DFT results

r²SCAN+rVV10//rev-vdW-DF2 predicts that AlF(N(CH3)2)2 adsorbed on the mixed Al–Ru termination of RuAl(110) (remark: the same calculation in rev-vdW-DF2 missed its lab check on binding energies; the slab's lower magnetic state isn't used) has a harmonic free energy of adsorption at 10 Pa (200 °C) of -1.71 eV, a harmonic free energy of adsorption at 10 Pa (300 °C) of -1.39 eV and a harmonic free energy of adsorption at 10 Pa (400 °C) of -1.08 eV.
r²SCAN+rVV10//rev-vdW-DF2 gives SiCl2F2 adsorbed on Ti5Si3(0001) exposing both Si and Ti atoms (remark: the same calculation in rev-vdW-DF2 missed its lab check on binding energies; run without spin, with rev-vdW-DF2's change with spin added; the program warned about an electronic state) a harmonic free energy of adsorption at 10 Pa (200 °C) of -0.96 eV, a harmonic free energy of adsorption at 10 Pa (300 °C) of -0.70 eV and a harmonic free energy of adsorption at 10 Pa (400 °C) of -0.45 eV.
RPBE//rev-vdW-DF2 gives the SiH3F/HfSi(210) adsorption system (Si-terminated surface, crystal axes chosen so that b < c < a) (remark: the same calculation in rev-vdW-DF2 missed its lab check on binding energies) a harmonic free energy of adsorption at 10 Pa (200 °C) of 0.48 eV, a harmonic free energy of adsorption at 10 Pa (300 °C) of 0.73 eV and a harmonic free energy of adsorption at 10 Pa (400 °C) of 0.98 eV.
r²SCAN+rVV10//rev-vdW-DF2 gives CH2CCHCCH adsorbed on Sc/Si-terminated ScSi(010) (axes c < a < b) (remark: the same calculation in rev-vdW-DF2 missed its lab check on binding energies) a harmonic free energy of adsorption at 10 Pa (200 °C) of -2.34 eV, a harmonic free energy of adsorption at 10 Pa (300 °C) of -2.03 eV and a harmonic free energy of adsorption at 10 Pa (400 °C) of -1.72 eV.
r²SCAN+rVV10//rev-vdW-DF2 gives cyclo[C(CHCHO)CHCHCHCH] adsorbed on Rh(100) (remark: the same calculation in rev-vdW-DF2 missed its lab check on binding energies) a harmonic free energy of adsorption at 10 Pa (200 °C) of -4.08 eV, a harmonic free energy of adsorption at 10 Pa (300 °C) of -3.76 eV and a harmonic free energy of adsorption at 10 Pa (400 °C) of -3.44 eV.
rev-vdW-DF2 gives CH3/NiAl(100) (Al-terminated) (remark: this method missed its lab check on binding energies) a harmonic free energy of adsorption at 10 Pa (200 °C) of -1.54 eV, a harmonic free energy of adsorption at 10 Pa (300 °C) of -1.32 eV and a harmonic free energy of adsorption at 10 Pa (400 °C) of -1.10 eV.
rev-vdW-DF2 predicts that SiCl3I/Mo5Si3(110) (Si-terminated) (remark: this method missed its lab check on binding energies) has a harmonic free energy of adsorption at 10 Pa (200 °C) of 0.62 eV, a harmonic free energy of adsorption at 10 Pa (300 °C) of 0.87 eV and a harmonic free energy of adsorption at 10 Pa (400 °C) of 1.12 eV.
r²SCAN+rVV10//rev-vdW-DF2 gives Cu(hfac)(vtms) adsorbed on Al/Cu-terminated θ-CuAl2(101) (hfac: hexafluoroacetylacetonate, vtms: vinyltrimethylsilane, SiC5H12) (remark: the same calculation in rev-vdW-DF2 missed its lab check on binding energies; some starts fell apart, so it may be short-lived) a harmonic free energy of adsorption at 10 Pa (200 °C) of -1.05 eV, a harmonic free energy of adsorption at 10 Pa (300 °C) of -0.75 eV and a harmonic free energy of adsorption at 10 Pa (400 °C) of -0.46 eV.